DFT results

Compound	Symmetry	Functional	Remark	Energy of formation [eV per atom]
Ag2ZnGeTe4	I-42m	PBEsol	-	-0.10
Cu6AuAl	P-6m2	LDA	doubtful: it includes the strain energy of another functional's geometry	-0.10
orthorhombic Ag2CdTiS2Te2	Fmm2, No. 42	vdW-DF3-opt2	-	-0.47
orthorhombic WMoRhAg	Pmmm, No. 47	MS2	doubtful: it includes the strain energy of another functional's geometry	0.31
orthorhombic Sr2AgAuCu2Si4	C222, No. 21	PBEsol	-	-0.42
tetragonal SrMgZnGa2	I-4m2, No. 119	vdW-DF3-opt1	-	-0.38
rhombohedral CaZn2TeO6	R3, No. 146	r2SCAN+D3(BJ)	-	-1.87
monoclinic CuGaW2O8	C2/c, No. 15	HSE06	-	-1.84